wurtzite GaN (P63mc), P on N's site next to a vacancy of N, charge 0, spin 1/2, about Cs symmetry, nucleus: Ga with 4 N at 1.94 to 1.95 Å, 3.2 Å from the atom with the most spin, mean of 2 alike by PBEsol on HSE06 geometries => ⁶⁹Ga quadrupole coupling constant -2.56 MHz, spin density integrated over the atom's Voronoi cell 0.007 electrons
beta-Ga2O3 (C2/m), As on O's site, charge 0, spin 1/2, on the O site with 3 Ga at a mean 1.91 Å, about Cs symmetry, nucleus: Ga with 6 O at 1.94 to 2.09 Å, 4.46 Å from the atom with the most spin, mean of 2 alike by DD-PBE0 on HSE06 geometries (remark: this charge is never the stable one) => ⁶⁹Ga quadrupole coupling constant 11.4 MHz, spin density integrated over the atom's Voronoi cell 0.004 electrons